First-principles data

| Compound | Symmetry | Case | Method | Result |
|---|---|---|---|---|
| tetragonal ZrTa2Fe3 | No. 123 | (001) plane strained biaxially by -1.2% | PBEsol+DMFT | largest lasting magnetic moment of any d shell in the paramagnetic regime 0.595 μB; largest instantaneous d-shell moment m_inst 1.772 μB; quasiparticle mass renormalisation 1.771 |
| Hf2Ir2CoNiAl2 | P-4m2 | - | PBEsol+DMFT | largest lasting magnetic moment of any d shell in the paramagnetic regime 0.734 μB; largest instantaneous d-shell moment m_inst 1.527 μB; quasiparticle mass renormalisation 1.836 |
| FePdNi | I4mm | - | PBEsol+DMFT | largest lasting magnetic moment of any d shell in the paramagnetic regime 2.656 μB; largest instantaneous d-shell moment m_inst 2.845 μB |
| tetragonal CaCoSb2 | No. 129 | pressurized to 4 GPa | PBEsol+DMFT | largest lasting magnetic moment of any d shell in the paramagnetic regime 0.379 μB; largest instantaneous d-shell moment m_inst 1.387 μB; quasiparticle mass renormalisation 1.590 |
| hexagonal niobium disulphide (NbS2) | No. 187 | pressurized to 4 GPa | PBEsol+DMFT | largest lasting magnetic moment of any d shell in the paramagnetic regime 0.218 μB; largest instantaneous d-shell moment m_inst 1.689 μB; quasiparticle mass renormalisation 1.132 |
| trigonal FeCo2Pd | No. 156 | - | PBEsol+DMFT | largest lasting magnetic moment of any d shell in the paramagnetic regime 2.228 μB; largest instantaneous d-shell moment m_inst 2.607 μB |
| LaNi2N4 | I41/a | - | PBEsol+DMFT | largest lasting magnetic moment of any d shell in the paramagnetic regime 0.043 μB; largest instantaneous d-shell moment m_inst 1.081 μB; quasiparticle mass renormalisation 1.051 |
| tetragonal Mn2Co4AlGe | No. 123 | +3% [001] uniaxial strain | PBEsol+DMFT | largest lasting magnetic moment of any d shell in the paramagnetic regime 3.374 μB; largest instantaneous d-shell moment m_inst 3.565 μB |
| trigonal BaCrPO6 | No. 149 | - | PBEsol+DMFT | largest lasting magnetic moment of any d shell in the paramagnetic regime 1.086 μB; largest instantaneous d-shell moment m_inst 1.852 μB; quasiparticle mass renormalisation 3.200 |
| L12 CrPt3 | - | - | PBEsol+DMFT | largest lasting magnetic moment of any d shell in the paramagnetic regime 3.369 μB; largest instantaneous d-shell moment m_inst 3.649 μB |
| monoclinic MgTiS3 | No. 15 | - | PBEsol+DMFT | largest lasting magnetic moment of any d shell in the paramagnetic regime 0.000 μB; largest instantaneous d-shell moment m_inst 1.466 μB |
| cubic ordered Ta0.75Nb0.25Al3 | No. 229 | - | PBEsol+DMFT | largest lasting magnetic moment of any d shell in the paramagnetic regime 0.181 μB; largest instantaneous d-shell moment m_inst 1.722 μB; quasiparticle mass renormalisation 1.024 |